First-principles data

crystal, space group, system, functional, remark, result
Cs3Rb2AuSb2, R-3m, -, r²SCAN, -, average volume per atom 43.4 Å³/atom
Zn5CdS2Se4, P1, -, GGA-PBEsol, -, CBM effective mass 0.11 m_0
Cs2LaBiS4, P2/m, -, PET-OMat-S (machine-learned potential), -, average volume per atom 32.1 Å³/atom
Sr2TiNbO6, I4/m, +3% strain applied along the [110] axis, AM05, -, density of states N(E) averaged over approximately EF ± 0.2 eV 0.214 states/eV per atom
FrBiBr6, R-3, +2.25% biaxial strain in the (11-20) plane, GGA-PBEsol, -, calculated band gap 0.00 eV
Zn3AsBr3, Pm, -, r2SCAN+D3(BJ), -, frequency of the lowest Γ-point optical mode (negative values denote imaginary frequencies) 41.10 cm^-1; mean electronic dielectric constant ε∞ 4.751; directionally averaged long-wavelength refractive index 2.180
Li7O2Cl3, I4/mmm, P = 3 GPa, PET-OMat-S (machine-learned potential), -, average volume per atom 12.1 Å³/atom
Cd3HgSb4As3P, R3m, -, GGA-PBEsol, -, density of states N(E) averaged over approximately EF ± 0.4 eV 0.381 states/eV per atom; max. Γ phonon freq. (computed cell) 212.1 cm^-1; enthalpy of mixing ΔH_mix from the R3m end members Cd3HgSb4As4 and Cd3HgSb4P4 3.127 meV/atom
AuCuInGaTe2Se2, P1, -, optB88-vdW, -, average volume per atom 28.6 Å³/atom
MgZrNi2, Fm-3m, +0.75% shear strain between [001] and [110], EAM (force field), without LO-TO splitting, highest phonon wavenumber at q = 0 (without LO–TO splitting) 356 cm^-1
ordered InSb0.5As0.5, P4/mmm, -, DFT-LDA, -, density of states N(E) averaged over approximately EF ± 0.4 eV 0.536 states/eV per atom; max. Γ phonon freq. (computed cell) 164.5 cm^-1; enthalpy of mixing ΔH_mix from the Fm-3m end members InAs and InSb 45.00 meV/atom
K2MgSiS4, I-42m, -, HSE, -, lattice parameter a 7.763 Å; c 6.328 Å; crystal density 2.254 g/cm3; mean NN distance 2.442 Å
CdZn2O3, P6_3mc, -, DD-r2SCANH, -, calculated min. direct gap 2.025 eV
MgRhCuIn, Pmmm, -, optB86b-vdW, -, average volume per atom 15.8 Å³/atom
Ga2Al2P3Sb, Cmm2, -, HSE, -, calculated band gap 1.19 eV
InTe (indium monotelluride), Fm-3m, +3% [001]/[110] shear strain, SevenNet-l3i5 (machine-learned potential), -, frequency of the lowest Γ-point optical mode (negative values denote imaginary frequencies) 85.88 cm^-1
BaTa2O6 (barium metatantalate), C2/m, -, r2SCAN+D3(BJ)-ATM, -, average volume per atom 15.5 Å³/atom
YRu2P2, I4/mmm, -, PBEsol+SOC, -, density of states N(E) averaged over approximately EF ± 0.2 eV 0.385 states/eV per atom
MgAgSn, F-43m, -, PET-OMat-S (machine-learned potential), -, formation energy -0.17 eV/atom
BaSrAs2, P-6m2, -, PET-OMAD-S (machine-learned potential), -, frequency of the lowest Γ-point optical mode (negative values denote imaginary frequencies) 92.60 cm^-1
ZrHf2S2Se4, P-3m1, -, AK13, -, mean electronic dielectric constant ε∞ 8.089; directionally averaged long-wavelength refractive index 2.844
Sr2SiF8, C2/m, +2% strain applied along the [001] axis, HSE, without LO-TO splitting, highest phonon wavenumber at q = 0 (without LO–TO splitting) 809 cm^-1
InAl3P2As2, R3m, ε_biax = +2% in the (0001) plane, r²SCAN, -, lattice parameter a 4.100 Å; c 38.99 Å; crystal density 3.577 g/cm3; mean NN distance 2.427 Å; min. P–1NN distance 2.358 Å; longest P–X distance (X = first-shell neighbor) 2.533 Å
ScTaO2, R3m, -, OFR2, -, density of states N(E) averaged over approximately EF ± 0.2 eV 0.308 states/eV per atom; average electron speed at the Fermi level 3.136 10⁵ m/s
CuGaI4, I-4, P = 0.5 GPa, GGA-PBEsol, -, frequency of the lowest Γ-point optical mode (negative values denote imaginary frequencies) 40.96 cm^-1
Y2NbVO8, I-4m2, -, WC, doubtful: it includes the strain energy of another functional's geometry, formation energy -3.12 eV/atom
Sr3Ti2GeO9, P-3m1, in the Sr3Ti2SnO9 lattice, HSE, -, calculated min. direct gap 3.884 eV
Hf2Ti2Se5S3, P1, -, HISS, -, mh* (harmonic average over directions) 0.265 m_0
Al5P3Bi2, R3m, -, PET-OMat-S (machine-learned potential), -, incompressibility 56 GPa
Y3Au3Ag3Al2Ga, Imm2, +3.6% strain applied along the [001] axis, HSE, -, average volume per atom 19.8 Å³/atom
C49 titanium disilicide, Cmcm, "uniaxially strained by +4.5% along [001], zero transverse strain", DFT-LDA, -, density of states N(E) averaged over approximately EF ± 0.2 eV 0.282 states/eV per atom; strain energy 26.29 meV/atom; uniaxial normal stress (compression negative) 13.14 GPa
delta-AuSn, P63/mmc, +1% uniaxial strain along [0001], GAM, -, frequency of the lowest Γ-point optical mode (negative values denote imaginary frequencies) 48.62 cm^-1